First-principles data

At the rigid-ion Morse (force field) level, SnSiO4 [P321] (remark: doubtful) shows an energy relative to the P63 order of 37.80 meV/atom.